* TaRuFeIn (space group F-43m): r²SCAN bulk modulus B 228 GPa
* Zr2Nb2CN3 (space group Imm2): SevenNet-l3i5 (machine-learned potential) bulk modulus B 210 GPa